FeRu in No. 123 (-0.5% [100] uniaxial strain) was studied in SevenNet-l3i5 (machine-learned potential), where its E_strained − E_unstrained equals 0.196 meV per atom and its uniaxial stress σ (positive in tension) equals -1.053 GPa.

Within PET-OMat-S (machine-learned potential), Pd2In3Al in Cmmm (remark: without LO-TO splitting) is found to have a highest-frequency Γ mode without LO–TO splitting of 219 cm⁻¹.

In experiments on unstrained VC (NaCl type, Fm-3m), the band gap is 0 eV (a metal, no gap). rock salt VC in No. 225 (under biaxial strain of -1% in the (001) plane) was studied in SCAN, where its calculated band-gap energy equals 0.00 eV.

AlB2-type ZrB2 (under biaxial strain of -1.2% in the (0001) plane) was studied in DFT (PBE), where its ε_zz (z normal to the (0001) plane) equals 0.699 %.

ordered Ta0.5Nb0.5Al3 in No. 12 (8 GPa) was studied in DFT (PBEsol), where its volume equals 14.8 Å³ per atom.

In experiments on Mg0.5Zn0.5O (alloy), the band gap is 4.5 eV (film). MgZnO2 in Cmmm (-0.8% biaxial strain in the (001) plane) was studied in LDA (VWN), where its calculated band-gap energy equals 1.90 eV.

Ca3SSe2 in P-6m2 (P-6m2 order with 19% unlike pairs) was studied in DFT (PBE), where its relative energy vs. the P-6m2 ordering with 38% heteroatomic pairs equals -9.705 meV per atom.

ordered Nb0.5Ta0.5Ga3 in No. 12 was studied in DFT (PBE), where its enthalpy of formation equals -0.22 eV per atom.

Within DFT (PBEsol), CoNiGeSi in No. 47 (6 GPa) is found to have a volume of 11.2 Å³ per atom.

Within DFT (r2SCAN), ordered Hf0.5Zr0.25Ti0.25O2 in No. 111 (under biaxial strain of +1.2% in the (001) plane) is found to have an ε_zz (z normal to the (001) plane) of -0.857 %.

Within DFT (r2SCAN), ZrTiPd2Si4 in Pm (+2% biaxial strain in the (100) plane) is found to have a volume of 16.0 Å³ per atom.

Within PET-OMAD-S (machine-learned potential), ordered Hf0.5Ti0.5Ge in No. 51 is found to have an enthalpy of formation of -0.53 eV per atom.

Within DFT (PBE), ordered Sc0.5In0.5N in No. 8 is found to have a shortest bond length from N to its first coordination sphere of 2.105 angstrom and a distance from N to its farthest first-shell neighbor of 2.205 angstrom.

Experimentally, GaAs (F-43m) has a shear modulus of 46.6 GPa, a Young's modulus of 123 GPa, a C11 of 118.1 GPa, a C12 of 53.4 GPa (300 K), a C44 of 59.6 GPa (cubic, 298 K) and a Poisson's ratio of 0.24. GaAs was studied in DFT (PBE), where its G_H equals 39.60 GPa, its Hill Young's modulus E_H equals 97.95 GPa, its C11 equals 99.37 GPa, its C12 equals 43.36 GPa, its C44 equals 49.95 GPa and its Voigt-Reuss-Hill Poisson ratio ν_VRH equals 0.237.

Within DFT (PBEsol), ordered Hg0.5Cd0.5BaO2 in No. 123 (constrained to the HgBa2CuO4 lattice) is found to have an average DOS within approximately ±0.2 eV of the Fermi level of 0.294 states/eV per atom.

Within MACE-MPA-0 (machine-learned potential), YPbPSe in No. 123 (remark: without LO-TO splitting) is found to have a highest-frequency Γ mode without LO–TO splitting of 170 cm⁻¹.